| crystal | space group | case | functional | result |
|---|---|---|---|---|
| ordered Hf₀.₅Zr₀.₅O₂ | Pc | complex formed by a W substitutional on Hf and H at an interstitial site, orthorhombic (polar), alternately stacked (001) planes of Hf and Zr, defect charge +1, C1 point symmetry | HSE06 at r²SCAN's lattice | H-O bond distance at the defect site 0.970 angstrom; H···A distance (A = nearest acceptor faced by the defect H, here O) 2.023 angstrom |
| hexagonal La₂O₃ | - | complex formed by an Al substitutional on La and H at an interstitial site, charge state +1, C1 symmetry, close to Cs | HSE06 at r²SCAN's lattice | H-O bond distance at the defect site 0.969 angstrom; H···A distance (A = nearest acceptor faced by the defect H, here O) 2.201 angstrom; average distance between the defect Al atom and 4 neighboring O atoms 1.793 angstrom |